{"compound": "amorphous InGaZnO4 of low density (5.24 g/cm³)", "system": "O atom (bonded to 2 In and 1 Zn at 1.99 to 2.11 Å), defect-free, quenched sample 3", "method": "DFT-r2SCAN", "remark": "such values missed their lab check; a learned potential made the glass", "electric quadrupole coupling constant C_Q of the O-17 nucleus [MHz]": 3.42, "EFG asymmetry parameter η": 0.67}
{"compound": "amorphous mixed oxide of indium, gallium and zinc in the atomic proportions 2:1:1", "system": "O atom (bonded to 1 In, 1 Ga and 1 Zn; 3.67 Å from the defect) at an O vacancy holding one H (charge +1; as H on metal; the missing O was bonded to 1 In, 1 Ga and 1 Zn; nearest metals Ga at 1.7 Å, Zn at 2.1 Å, In at 2.1 Å, In at 3.6 Å and In at 3.8 Å)", "method": "HSE06 on r²SCAN geometries", "remark": "such values missed their lab check; a learned potential made the glass", "electric quadrupole coupling constant C_Q of the O-17 nucleus [MHz]": 4.24}